Formula & Symmetry & Method & Calculated widest gap near the Fermi level [eV] & Calculated gap between filled and empty levels [eV] \\
\hline
SnSi7Ge8 & Amm2 & CAM-B3LYP & 3.622 & 3.622 \\